First-principles data

* orthorhombic (Pca2_1) Hf$_{0.5}$Zr$_{0.5}$O$_2$(111) ferroelectric capacitor with Ru(0001) electrodes at zero bias, 6 cation planes thick, ordered alloy, hcp Ru strained to fit the film, abrupt single-domain model, polarization relative to cubic fluorite, Ta replacing the metal in the top electrode's first plane, P pointing away from the top interface: r2SCAN+rVV10 (remark: not checked against measurements; an electrode reconstructed) out-of-plane electric field in the film (negative if it opposes the polarization) 5.2 MV/cm
* first transition state in water for Si-N bond scission in the SiN cluster model Si(NHSiH$_3$)$_2$(NH$_2$)-NHSiH$_3$ by H$_3$PO$_4$ in combination with H$_3$O⁺, 3 further explicit waters, etchant at 1 mol/L, its parts already together, associative path; at this point: Si-O forms: B3LYP-D4/C-PCM Si-N distance (bond to the leaving group) 1.705 Å, magnitude of the imaginary frequency 78 cm-1, Si-O distance (forming bond) 2.332 Å, angle between the forming bond and the bond to the leaving group 81 degrees
* amorphous InZnO_x (In/Zn = 5/1), O atom (bonded to 4 In at 2.07 to 2.55 Å), pristine structure from quench run 3: DFT-r2SCAN (remark: such values missed their lab check; a learned potential made the glass) quadrupole coupling C_Q of ¹⁷O 3.53 MHz, field-gradient asymmetry η 0.51
* β-Si$_3$N$_4$(0001) surface with 6.0 Cl atoms and 6.0 NH groups per nm², etch step (*N)2(*NH)SiCl + HF(g) → (*N)2SiClF + *NH2 (HF breaking the Si-N back bond (to *NH)), 1.50 nm² surface cell: rev-vdW-DF2//r2SCAN+rVV10 (remark: not checked against measurements) adsorption energy before reaction (negative if bound) -0.14 eV
* HfSiO4 (space group I41/amd), B on Si's site next to N on O's site, charge +3, spin 1/2, about C1 symmetry, nucleus: Hf with 8 O at 2.00 to 2.43 Å, 3.32 Å from the atom with the most spin: PBEsol on HSE06 geometries net spin on the atom (in its Voronoi cell) 0.020 electrons
* wurtzite Zn$_{0.67}$Mg$_{0.33}$O in which Na replaces 8.33% of the cations and 4.17% of the O sites are left vacant for charge compensation, zero stress, one Zn$_{28}$Mg$_{16}$Na$_4$O$_{46}$ special quasirandom structure (SQS), single-domain: DFT-r2SCAN (remark: not checked against measurements) piezoelectric constant e33 1.41 C/m², piezoelectric constant e31 -0.45 C/m², piezoelectric constant e15 -0.46 C/m², piezoelectric constant e31,f of a clamped film -1.22 C/m²
* substitutional Cu on Ir sites at the IrAl(110)/TaN(0001) interface (WC-type TaN, Ta-terminated), 1 solute per 1.14 nm², 9:16 surface unit cell match, twist angle 5.9°, TaN strain -0.4% and -4.2%: DFT-r2SCAN (remark: not checked against measurements; an idealized interface, with no sites tried inside the TaN; the host has moments that may be an artifact; the conductor would break within itself first) free-surface segregation energy from a substitutional site in bulk IrAl (negative if bound) (solute on the IrAl fracture surface) -0.51 eV
* the aqueous cleavage of the Si-N bond of Si(OH)3-N(SiH3)2 (a cluster model of silicon nitride) by acetic acid, 3 further explicit waters, etchant at 1 mol/L, associative path: ωB97M-V/C-PCM//B3LYP-D4 (remark: this method missed its lab check; ωB97M-V's Si-N barriers are far below those from measured etch rates) Gibbs energy barrier at 25 °C (largest rise from the reactants or any minimum reached first) 83.3 kJ/mol, log10 of the Eyring rate per bond in s⁻¹ (25 °C, 1 mol/L of etchant) -1.8
* H-terminated Si$_{0.5}$Ge$_{0.5}$(100)-(2×1) (one H per dimer atom), reacted tBuOH (split into C4H9O (on Si) and H (on Ge)), surface coverage 0.82 nm⁻²: r2SCAN on r2SCAN+rVV10 geometries (remark: one random arrangement of the alloy; other products may be lower) shift of the vacuum level by the adsorbate (relative to the adsorbate-free surface) -0.40 eV
* boron interstitial in amorphous W$_4$N, inserted into the largest voids, then relaxed, average over sites: PBEsol on r2SCAN geometries (remark: not checked against measurements; a learned potential made the glass) solution energy (against bulk B) -0.12 eV
* amorphous InGaO_x (In/Ga = 2/1), O atom (bonded to 3 In and 1 Ga at 1.88 to 2.55 Å), pristine structure from quench run 7: DFT-r2SCAN (remark: such values missed their lab check; a learned potential made the glass) quadrupole coupling C_Q of ¹⁷O -2.80 MHz, field-gradient asymmetry η 0.54
* m-hafnium(IV) oxide, Mg$_{\mathrm{Hf}}$-Nb$_{\mathrm{Hf}}$ associate, charge 0, spin 1/2, about C1 symmetry, nucleus: Hf with 7 O at 2.06 to 2.23 Å, 2.23 Å from the atom with the most spin: PBEsol on HSE06 geometries (remark: this charge is never the stable one; the isotropic part lacks core polarization) isotropic ¹⁷⁷Hf hyperfine coupling a -14.0 MHz, axial ¹⁷⁷Hf hyperfine coupling b (A∥ = a + 2b) -0.28 MHz
* clean ruthenium (0001) surface, ordered monolayer of the carboxylic acid C8H8O2 (R-COOH → RCOO* + ½ H2, R = benzyl), 2-molecule cell, 3.97 molecules/nm²: rev-vdW-DF2 (remark: not checked against measurements) reaction energy per molecule (from the uncoated surface and the gas, negative if favourable) -1.92 eV, reaction energy per area (from the uncoated surface and the gas, negative if favourable) -7.6 eV/nm², work function of the uncoated surface 5.34 eV
* β-phase ZrF$_4$(100) with a single added ZrF$_4$ unit, ligand transfer F* + AlCl(CH3)2 → Cl* + AlF(CH3)2, which hands Cl to the added Zr atom (originally bonded to 6 F; already with 1 Cl in place of as many F), 1.54 nm² surface cell: ωB97M-V//r2SCAN+rVV10 (remark: not checked against measurements) energy of the most strongly bound state found (relative to the separated reactants) -1.78 eV, reaction energy (from the most strongly bound state found to the separated products) 2.08 eV
* amorphous GaZnO_x (Ga/Zn = 5/1), Ga atom (bonded to 4 O; 3.42 Å from the defect) at an O vacancy (charge 0; the missing O was bonded to 3 Ga; nearest metals Ga at 1.5 Å, Ga at 1.6 Å, Ga at 2.3 Å, Ga at 3.4 Å and Ga at 3.4 Å): DFT-r2SCAN (remark: not checked against measurements; a learned potential made the glass; with the core hole its sign may differ) initial-state Ga 1s binding-energy shift (relative to its element's mean in the defect-free film) 0.08 eV, initial-state Ga 1s binding-energy shift (relative to the same atom without the defect) 0.08 eV
* B–O bond cleavage in B(OH)$_2$-OSi(OH)$_3$ (a borosilicate glass cluster model) by OH⁻ in aqueous solution, etchant 1 mol dm⁻³, 1 additional explicit solvent water, associative mechanism: LC-ωPBE-D3(BJ)/SMD//B3LYP-D4 (remark: this method missed its lab check; with so few waters the barrier may be far off) Gibbs energy barrier at 25 °C (largest rise from the reactants or any minimum reached first) 53.9 kJ/mol, log10 of the Eyring rate per bond in s⁻¹ (25 °C, 1 mol/L of etchant) 3.3